α-GaN, antisite Ga on the N sublattice, charge -1, spin 1/2, about Cs symmetry, nucleus: Ga with 4 N at 1.92 to 1.96 Å, 4.99 Å from the atom with the most spin, mean of 2 alike by HSE -> ⁶⁹Ga quadrupole coupling constant 5.93 MHz, quadrupole asymmetry parameter 0.33, spin density integrated over the atom's Voronoi cell 0.006 electrons, l = 0 projected spin population in the atom's PAW sphere 0.002 electrons, Np↑ − Np↓ in the atom's PAW sphere 0.003 electrons, atomic d spin population ρd (PAW sphere) 0.002 electrons
β-Ga2O3, Ga monovacancy adjacent to Si replacing Ga, charge -1, spin 1/2, on the Ga site with 4 O at a mean 1.84 Å and the Ga site with 4 O at a mean 1.84 Å, about Cs symmetry, nucleus: Ga with 4 O at 1.83 to 1.87 Å, 4.14 Å from the atom with the most spin, mean of 2 alike by r2SCAN on HSE06 geometries (remark: this charge is never the stable one; the sign means little, as η is near 1) -> ⁶⁹Ga quadrupole coupling constant 15.8 MHz
InGaZnO4 (P2/m), native O interstitial adjacent to antisite Ga on the Zn sublattice, Ga and Zn ordered in rows, charge 0, spin 1/2, about C1 symmetry, nucleus: Ga with 5 O at 1.88 to 1.92 Å, part of the defect, 1.88 Å from the atom with the most spin by HSE (remark: this charge is never the stable one) -> ⁶⁹Ga quadrupole coupling constant 24.3 MHz, quadrupole asymmetry parameter 0.69, spin density integrated over the atom's Voronoi cell -0.009 electrons, l = 0 projected spin population in the atom's PAW sphere -0.006 electrons, Np↑ − Np↓ in the atom's PAW sphere -0.008 electrons, atomic d spin population ρd (PAW sphere) 0.002 electrons